Computed values

With LAK on r2SCAN geometries, we obtain for Nb-doped In2O3 (Ia-3, 9.5×10²⁰ cm⁻³, 3.12% of In sites substituted) (periodic array of neutral dopants, site beside 6 O, at the undoped r2SCAN lattice, site symmetry 2, no spin-orbit coupling) (remark: not checked against measurements; another form is close in energy, and other methods may prefer it; the mass is rough, as the band is strongly mixed) a band velocity relative to the undoped band's (corrected for the array's band folding, at the Fermi surface) of 0.67.
With B3LYP-D4/C-PCM, we obtain for the second saddle point on the path by which HF and H3O⁺ together cleave the Al–O bond of the Al2O3 model compound AlF2(H2O)-OAl(OH)2(H2O) in water (3 further explicit waters, etchant at 1 mol/L, its parts already together, a path on which the metal first binds the new group; at this point: Al-O breaks) a Al-O distance (bond to the leaving group) of 2.761 Å and a magnitude of the imaginary frequency of 89 cm-1.
With r2SCAN ΔSCF on r2SCAN+rVV10 geometries, we obtain for a surface Ru atom (bonded to 2 H and 9 Ru, and to O of the adsorbate; level with the adsorbate-free surface's top heavy atom; one of 2 alike) beside reacted Co(CO)3(NO) (turned into C3HCoNO4 (with H from the slab, on H and Ru)) on H_fcc/Ru(0001) at θ_H = 1 (coverage 0.99 per nm²) (remark: its lab check passed, but had no case like this; other products may be lower) a core-level Ru 3d5/2 binding energy (from the Fermi level, calibrated to one measured line) of 279.95 eV, a core-level Ru 3d5/2 binding-energy shift (relative to the substrate's own line) of -0.04 eV, an initial-state part of the Ru 3d5/2 shift (relative to the substrate's own line) of 0.01 eV and a final-state (screening) part of the Ru 3d5/2 shift (relative to the substrate's own line) of -0.05 eV.
With binary-encounter-Bethe (BEB) theory on Hartree-Fock orbitals with an ωB97M-V threshold, we obtain for gaseous ReOF3 (name: trifluorooxorhenium) (remark: not checked against measurements; Hartree-Fock's electronic state may differ from DFT's) an electron-impact ionization rate coefficient (Maxwellian electrons, kT = 2 eV) of 3.6e-17 m³/s, an electron-impact ionization rate coefficient (Maxwellian electrons, kT = 3 eV) of 4e-16 m³/s, an electron-impact ionization rate coefficient (Maxwellian electrons, kT = 5 eV) of 3.9e-15 m³/s and an electron-impact ionization rate coefficient (Maxwellian electrons, kT = 10 eV) of 3.1e-14 m³/s.
With optB88-vdW//rev-vdW-DF2, we obtain for the (100) facet of TiN, N/Ti-terminated, with adsorbed NO (1.07 nm² cell) (remark: not checked against measurements) a mean adsorption energy per adsorbate (negative if bound) (0.9 per nm²) of -2.00 eV, a mean adsorption energy per adsorbate (negative if bound) (3.7 per nm²) of -1.70 eV, a mean adsorption energy per adsorbate (negative if bound) (7.5 per nm²) of -1.69 eV, a mean adsorption energy per adsorbate (negative if bound) (9.3 per nm²) of -1.69 eV, a mean adsorption energy per adsorbate (negative if bound) (11.2 per nm²) of -1.70 eV and a mean adsorption energy per adsorbate (negative if bound) (15.8 per nm²) of -1.40 eV.
With DD-PBE0, we obtain for O interstitial in 2:1:2 (In:Ga:Zn) amorphous In-Ga-Zn oxide (at a site where it rests at charge 0 as a peroxide ion, with O bonded to Ga at 1.88 Å, Zn at 2.01 Å, and O bonded to In at 2.12 Å, Zn at 2.16 Å, In at 2.50 Å) (remark: a learned potential made the glass; not checked against measurements, and a related check on crystals missed; a single hole may be bound too weakly; one site in one model) an effective correlation energy U of -0.85 eV.
With r2SCAN+rVV10, we obtain for lithium adatom on a free-standing trigonal-prismatic (2H) MoSe2 monolayer a most stable charge with Fermi level in mid gap of 1 e.
Calculations on Cu on Ru's site in RuTi (space group Pm-3m) with PBEsol on r2SCAN geometries (remark: not checked against measurements) yield a solution energy (against bulk Cu and bulk Ru) of 1.60 eV.
Calculations on the aqueous cleavage of the Si-N bond of Si(OH)3-NH2 (a cluster model of silicon nitride) by HF (3 further explicit waters, etchant at 1 mol/L, associative path) with PBE0-D3(BJ)/SMD//B3LYP-D4 (remark: this method missed its lab check; the change with temperature is unreliable; ωB97M-V's Si-N barriers are far below those from measured etch rates) yield a log10 of the Eyring rate per bond in s⁻¹ (80 °C, 1 mol/L of etchant) of 9.9.
Calculations on the formation of F⁻ and neutral AlF2(thf) by DEA to AlF3(thf) in the gas phase (thf: tetrahydrofuran) with r2SCAN-D4//ωB97X-D3(BJ) (remark: not checked against measurements) yield a thermochemical threshold energy at 0 K of 3.75 eV.
With harmonic transition-state theory on r2SCAN+rVV10//rev-vdW-DF2, we obtain for the step Al(N(CH3)2)Cl2* → AlCl2* + N(CH3)2* on the Al/Ir-terminated IrAl(110) surface (remark: the same calculation in rev-vdW-DF2 missed its lab check on barriers) a log10 of the forward rate constant in s⁻¹ (200 °C) of 4.4, a log10 of the forward rate constant in s⁻¹ (300 °C) of 5.8, a log10 of the forward rate constant in s⁻¹ (400 °C) of 6.9, a log10 of the backward rate constant in s⁻¹ (300 °C, per site at unit coverages) of 8.6 and a log10 of the reaction probability per collision from the gas (300 °C) of 0.0.
Calculations on the gas-phase dissociative electron attachment e⁻ + GeOBr2 → GeOBr⁻ + Br with r2SCAN-D4//ωB97X-D3(BJ) (remark: not checked against measurements) yield a thermochemical threshold energy at 0 K of -0.64 eV.
With LAK on r2SCAN geometries, we obtain for an O atom (bonded to 2 In, 1 Ga and 1 Zn; to 1 In, 1 Ga and 1 Zn without the defect; 3.10 Å from the defect) at an O vacancy (charge 0; the missing O was bonded to 2 In and 1 Ga; nearest metals In at 1.5 Å, In at 1.6 Å, Ga at 2.9 Å, Ga at 3.1 Å and In at 3.4 Å) in non-crystalline In–Ga–Zn oxide with [In]:[Ga]:[Zn] = 3:1:2 (remark: such values missed their lab check; a learned potential made the glass; it may ionize in a larger cell; includes a lasting rearrangement of the glass) a quadrupole coupling C_Q of ¹⁷O of 2.13 MHz.
Calculations on a silicon dopant on an oxygen site in o-HfO2 (space group Pca2_1) (on the 4a site with 3 Hf + 1 O neighbours at a mean 2.21 Å) with DD-RSH-CAM yield a transition level above valence band (+2/0) of 4.75 eV, a transition level below conduction band (+2/0) of 2.35 eV, a transition level above valence band (0/-2) of 5.38 eV and a transition level below conduction band (0/-2) of 1.73 eV.
With ωB97M-V without VV10//ωB97X-D3(BJ), we obtain for gaseous AlCl(OH)2 (name: chlorodihydroxoaluminium) a dipole moment of 1.70 D.
With RPBE ΔSCF on r2SCAN+rVV10 geometries, we obtain for a C atom (bonded to 2 H and 2 C; 3.4 Å above the adsorbate-free surface's top heavy atom; one of 3 alike) of intact adsorbed HexSH on bare (110)-oriented molybdenum surface (coverage 0.89 per nm²) (remark: its lab check passed, but had no case like this; at best metastable, as a reacted form is lower) a core-level C 1s binding energy (from the Fermi level, calibrated to one measured line) of 284.80 eV.
With scalar-relativistic r2SCAN, we obtain for an isolated neutral Ba–Au atom pair (lowest electronic state found, head-on collision, by centre-of-mass energy) (remark: not checked against measurements) a distance of closest approach (at 1 eV) of 2.053 Å, a distance of closest approach (at 3 eV) of 1.961 Å, a distance of closest approach (at 10 eV) of 1.777 Å, a distance of closest approach (at 30 eV) of 1.549 Å, a distance of closest approach (at 100 eV) of 1.277 Å and a distance of closest approach (at 300 eV) of 1.034 Å.
Calculations on Al substituting for Zr paired with an O vacancy at the 180° domain wall on (100) in polar orthorhombic (Pca2₁) ZrO2 (with the tetragonal pattern reversed and the polar layers in register, charge +1, defect at (0, 0, 0) and (-0.25, -0.25, 0.25) of the non-polar parent's cell, 3-fold O site, one defect per 51 Å² of wall) with r2SCAN on r2SCAN+rVV10 geometries (remark: not checked against measurements; uncorrected for its images' field, which can attract the wall) yield a size of its energy difference between the two domains of 0.011 eV.
With r2SCAN+rVV10, we obtain for an F atom (bonded to Si and Ti of the surface; one of 2 alike) of reacted octafluorocyclobutane (split into F (on Ti), C4F5 (on Ti) and 2 × F (on Si and Ti)) on clean (001) face of TiSi2 in the C54 structure (coverage 0.64 per nm²) (remark: the thin slab distorts; the surface is metastable, as it has a lower form; other products may be lower) a bond length F-Si (to the surface) of 1.77 Å, a bond length F-Ti (to the surface) of 2.18 Å and a height above the adsorbate-free surface's top heavy atom of 1.4 Å.
Calculations on rock-salt ScBi (space group Fm-3m) (r2SCAN structure) with LAK + Boltzmann transport with a constant mean free path (remark: the same calculation in r2SCAN missed its lab check; without dispersion, so weakly bound layers or chains may lie too far apart; the mean Hall coefficient's sign depends on the scattering that is assumed) yield an ordinary weak-field Hall coefficient at 295 K (negative if electron-like) of -5.81 ×10⁻¹⁰ m³/C.
With HSE06, we obtain for a copper dopant on a silicon site in 3C-SiC a distance from the Cu atom to its nearest neighbour, C (charge +1) of 2.00 Å, a displacement of the Cu atom from the lattice site (charge +1) of 0.01 Å, a distance from the Cu atom to its nearest neighbour, C (charge 0) of 2.01 Å, a displacement of the Cu atom from the lattice site (charge 0) of 0.01 Å, a distance from the Cu atom to its nearest neighbour, C (charge -1) of 1.99 Å and a displacement of the Cu atom from the lattice site (charge -1) of 0.06 Å.
With LDA, we obtain for layered hexagonal (held flat) AlN with Sc on 16.7% of the cation sites (clamped to the wurtzite phase's (0001) plane at 0% biaxial strain, one quasi-random Al40Sc8N48 cell) (remark: not checked against measurements) an energy relative to the wurtzite film of 289.0 meV per formula unit.
Calculations on an aluminum dopant on a silicon site in HfSiO4 (space group I4_1/amd) (net spin 1 μB at charge 0 and 0 μB at charge -1) with HISS (remark: the same atoms are lower as another defect; such values missed their lab check) yield a vertical emission energy if radiative (electron capture at charge 0) of 5.38 eV and a vertical photoionization energy (hole release from charge 0) of 2.83 eV.
With r²SCAN, we obtain for a complex of a vacancy on the zinc sublattice and a tin dopant on an indium site in ZnGaInO4 (space group P2/m) (Ga and Zn ordered in rows, charge -1, on the In site with 6 O at 2.17 to 2.23 Å) a Bader charge of O (one atom 1.0 Å from the defect's centre) of -1.22 e, a Bader charge of O (one atom 2.2 Å from the defect's centre) of -1.27 e, a Bader charge of O (mean over 2 atoms 2.5 Å from the defect's centre) of -1.30 e, a Bader charge of In (one atom 2.9 Å from the defect's centre) of 1.93 e, a Bader charge of Zn (one atom 2.9 Å from the defect's centre) of 1.33 e and a Bader charge of O (one atom 3.0 Å from the defect's centre) of -1.29 e.
With PW6B95-D3(BJ)//ωB97X-D3(BJ), we obtain for the bimolecular oxidative-addition reaction between PtCl2(CO)2(g) and HI(g) producing PtHCl2I(CO)2(g) (remark: the same calculation in ωB97M-V missed its lab check on activation energies) an activation enthalpy at 298 K (from separated reactants, singlet path) of 115.7 kJ/mol.
Calculations on a vacancy of O next to a vacancy of Si in ZrSiO4 (space group I41/amd) (in its lowest form at each charge) with DD-r2SCAN (remark: not checked against measurements) yield a relaxation volume (charge -2, Fermi level at the valence band top) of 6.0 Å³, a relaxation volume (charge -2, Fermi level at the conduction band bottom) of -2.6 Å³, a slope of the formation energy with tensile biaxial strain in the (001) plane (charge -2, Fermi level at the valence band top) of -94 meV/%, a slope of the formation energy with tensile strain under uniaxial stress along [100] (charge -2, Fermi level at the valence band top, minimum over orientations) of -88 meV/% and a slope of the formation energy with tensile strain under uniaxial stress along [100] (charge -2, Fermi level at the valence band top, maximum over orientations) of -2 meV/%.
Calculations on the gas-phase electron-impact dissociative ionization e + InClI2 → InI2⁺ + Cl + 2e with ωB97M-V//ωB97X-D3(BJ) (remark: not checked against measurements) yield a thermochemical threshold energy at 0 K of 11.03 eV.
With RPBE//r2SCAN+rVV10, we obtain for the etch step (*O)2SnF2 + H2O(g) → (*O)SnF2(OH) + *OH (H2O breaking the Sn-O back bond; once the site has reacted with 1 HF; Sn in place of the reacting Si atom; the site also has a dative bond to *OH) on SiO2(101) surface in the α-cristobalite phase with a silanol number of 4.9 OH/nm² (single silanols) (1.63 nm² cell) (remark: r2SCAN+rVV10 missed its lab check on barriers; the saddle covers only part of the step) an activation barrier (from the adsorbed state) of 1.37 eV, a transition-state energy (relative to the separated reactants) of 0.93 eV and a reverse barrier of 0.97 eV.
Calculations on one Zn atom on free-standing monolayer 1T-ZrS2 with two S vacancies, one in each face and as close as they can be (at the transition state for passing through) with r2SCAN+rVV10 (remark: the spin state depends on the k-mesh) yield a Hirshfeld moment of Zn of 0.01 μB and a net spin moment of 0 μB.
Calculations on the reaction In* + 3 HCl(g) + 2 PEt3(g) → In vacancy holding 3 H + InCl3(PEt3)2(g) at a top In atom (originally bonded to 5 O) on bare bixbyite In2O3(111) surface (1.78 nm² cell) with r2SCAN+rVV10 (remark: not checked against measurements) yield an overall reaction energy per atom removed of -4.09 eV.
With r2SCAN-D4/SMD//B3LYP-D4 with no outer waters, we obtain for the aqueous conversion of [Pb(NO3)(H2O)4]⁺ (roughly square pyramidal, singlet, ligand bound by 1 O) to [Pb(NO3)(H2O)2]⁺ (pyramidal, with the ion at the apex, singlet, ligand bound by 2 O) (balanced by liquid water; ligand, in any protonation state: nitrate) (remark: not checked against measurements) a standard Gibbs energy change at 25 °C of -7.5 kJ/mol.
Calculations on gaseous CoH (name: cobalt monohydride) with r2SCAN-D4//ωB97X-D3(BJ) (remark: not checked against measurements; a ground state's spin is unsure) yield an adiabatic electron affinity of 0.76 eV and an anion vertical detachment energy of 0.84 eV.